First-principles data

## Tl3Al7S12 [P21]
r²SCAN + spin-orbit coupling results
spin-orbit-induced spin splitting in the valence band: 0.00 meV
conduction-band spin splitting Δ_c: 41 meV

## OsSbSe [P2_1/c]
r²SCAN + spin-orbit coupling results
spin-orbit-induced spin splitting in the valence band: 0.00 meV
valence-band spin-splitting coefficient α: 0.00 eV Å
conduction-band spin splitting Δ_c: 0.00 meV
spin-splitting parameter α of the conduction band: 0.00 eV Å